{"compound": "hexagonal La2O3", "system": "Si replacing La neighboring Y replacing La, q = +1, point group C1, approximately Cs", "method": "RPBE at r2SCAN's lattice", "average Si–O bond length over 4 bonds to the defect Si [Å]": 1.671}
{"compound": "α-quartz GeO2", "system": "Si replacing Ge, q = 0, point group C2", "method": "r2SCAN", "average Si–O bond length over 4 bonds to the defect Si [Å]": 1.627, "total spin magnetic moment [μB]": 0}